Computed values

hexagonal hafnium(IV) sulfide (HfS2) [P-6m2] | r²SCAN+D3(BJ) | optical absorption threshold at 10 per micron 1.919 eV | R(589 nm) 30.93 % | refractive index n (λ = 193 nm) 2.441 | extinction coefficient k at 193 nm 1.655 [measured: HfS2 (P-3m1): refractive index 2.49]
tetragonal Sr3In2O6 [I4/mmm] | DFT-PBEsol | optical absorption threshold at 10 per micron 3.624 eV | R(589 nm) 14.84 % | refractive index n (λ = 589 nm) 2.204 | extinction coefficient k at 589 nm 0.296 | refractive index n (λ = 193 nm) 2.365 | extinction coefficient k at 193 nm 1.016
monoclinic AuGaOS [P21/c] | DFT-HSE06 | optical absorption threshold at 10 per micron 4.046 eV | R(589 nm) 16.73 % | refractive index n (λ = 589 nm) 2.384 | extinction coefficient k at 589 nm 0.000 | refractive index n (λ = 193 nm) 2.305 | extinction coefficient k at 193 nm 1.660
LiBa4Bi3O12 [Im-3m] | DFT-PBEsol | optical absorption threshold at 10 per micron 2.313 eV | R(589 nm) 19.22 % | refractive index n (λ = 589 nm) 2.496 | extinction coefficient k at 589 nm 0.372 | refractive index n (λ = 193 nm) 2.310 | extinction coefficient k at 193 nm 1.097
6H-SiC [P63mc] | DFT-HSE06 | optical absorption threshold at 10 per micron 5.689 eV | R(589 nm) 18.48 % | refractive index n (λ = 589 nm) 2.508 | extinction coefficient k at 589 nm 0.000 | refractive index n (λ = 193 nm) 3.633 | extinction coefficient k at 193 nm 0.491 [measured: refractive index 2.7 (6H)]
monoclinic Mg2Cd5S5Se2 [Cm] | r²SCANh | optical absorption threshold at 10 per micron 3.623 eV | R(589 nm) 16.98 % | refractive index n (λ = 589 nm) 2.402 | extinction coefficient k at 589 nm 0.002 | refractive index n (λ = 193 nm) 2.576 | extinction coefficient k at 193 nm 1.561
PbLaBiZrO6 [R3] | r²SCANh | optical absorption threshold at 10 per micron 4.463 eV | R(589 nm) 15.37 % | refractive index n (λ = 589 nm) 2.290 | extinction coefficient k at 589 nm 0.000 | refractive index n (λ = 193 nm) 2.820 | extinction coefficient k at 193 nm 1.495
cubic LiCu3ZrTe4 [P-43m], +1.2% shear, axes [001] and [110] | HSE03 | optical absorption threshold at 10 per micron 2.665 eV | R(589 nm) 27.63 % | refractive index n (λ = 589 nm) 3.216 | extinction coefficient k at 589 nm 0.000 | refractive index n (λ = 193 nm) 1.831 | extinction coefficient k at 193 nm 1.352